Task: estimate the r²SCAN result for 1L-TiOI2 in the NbOI2-type phase (relaxed from a polar start) (remark: the same calculation in r2SCAN+rVV10 missed its lab check).
Answer: polar displacement of the metals along the metal-oxygen chain axis 0.221 Å

Task: estimate the r²SCAN result for an NbOI2-type monolayer of NbOFCl (F above, Cl below) (relaxed from a polar start) (remark: the same calculation in r2SCAN+rVV10 missed its lab check; another form is lower than the polar one).
Answer: polar displacement of the metals along the metal-oxygen chain axis 0.103 Å

Task: estimate the LDA result for 1L-TaOI2 in the NbOI2-type phase (relaxed from a polar start) (remark: the same calculation in r2SCAN+rVV10 missed its lab check; it has no polar well).
Answer: polar displacement of the metals along the metal-oxygen chain axis 0.000 Å

Task: estimate the LDA result for 1L-ZrOF2 in the NbOI2-type phase (relaxed from a polar start) (remark: the same calculation in r2SCAN+rVV10 missed its lab check; it has no polar well).
Answer: polar displacement of the metals along the metal-oxygen chain axis 0.000 Å